First-principles data

Crystal; Space group; Theory; Compression modulus [GPa]; expt.
orthorhombic Cs2AgNiO4; Amm2; r²SCAN+U; 32; -
LiSr6Al6TaO18; R-3; r²SCAN; 62; -
cubic Tl2GeCl6; Fm-3m; r²SCAN+rVV10; 23; -
orthorhombic Li2Si2O5; Ccc2; r²SCAN; 83; -
rhombohedral LiO2; R-3m; DFT-LDA; 72; -
tetragonal Ba2CuWO6; I4/mmm; r²SCAN+U; 130; -
trigonal V2Au3N; P-3m1; r²SCAN; 162; -
rhombohedral Ba4AgAs; R-3m; r²SCAN+rVV10; 13; -
hexagonal TiNbB4; P6/mmm; r²SCAN; 278; -
rhombohedral Ag4Pd4Au2Po4Te7; R-3m; r²SCAN+rVV10; 80; -
HfTiNb2O6N2; P-1; r²SCAN; 227; -
monoclinic Ba3WO6; C2/c; r²SCAN+U; 92; -
FeTaO4; P21/c; r²SCAN+U; 219; -
monoclinic BaSnO2; P21/c; r²SCAN; 52; -
rhombohedral As4S3; R3m; r²SCAN+rVV10; 12; As4S3 (dimorphite, Pnma): bulk modulus = 17 GPa (static compression)
K2LiVO4; P21/c; GGA-PBEsol; 34; -
tetragonal Cd2PI; I-42d; r²SCAN; 35; -
rhombohedral Cu3Ag3Sn4Si6P12; R3m; r²SCAN; 77; -
tetragonal GeSeS; I-42d; GGA-PBEsol; 3; -
AlBP2; I-42d; r²SCAN; 121; -
hexagonal Lu2NiP2; P63/mmc; r²SCAN; 120; -
monoclinic Sc10O6Se9; C2/m; r²SCAN+rVV10; 95; -
orthorhombic Y3RuO; Pnma; r²SCAN; 97; -
SrCrF5; C2/c; r²SCAN+U; 69; -